reduced-density amorphous SiO₂, reaction Si-O + HF → Si-F + H-O of one molecule with one Si-O bond, for one 1.61 Å Si–O bond chosen for its low-energy transition state, attacked Si coordinated by 4 O, leaving O by 2 Si, Si–O–Si angle 125° | rev-vdW-DF2 on r2SCAN+rVV10 geometries (remark: barely checked against measurements; the glass is a bond-switching model; probably about 0.2 eV too low, to judge by coupled cluster on molecules; the highest of 2 saddles) | ΔE‡ (relative to the separated gas molecule and glass): 0.38 eV | E_TS − E(lowest state of the molecule beside the bond): 0.60 eV